First-principles data

According to optB88-vdW//rev-vdW-DF2, cyclo[C(CH2CH3)CH2CH2CH2CHCH] adsorbed on Ru(10-11) (remark: the same calculation in rev-vdW-DF2 missed its lab check) has a formation energy w.r.t. CH4(g) + H2(g) of 4.81 eV.
At the rev-vdW-DF2 level, MoCp2 adsorbed on Mo(110) (remark: this method missed its lab check) shows a formation energy with Mo(s), CH4(g) and H2(g) as reference states of 8.26 eV.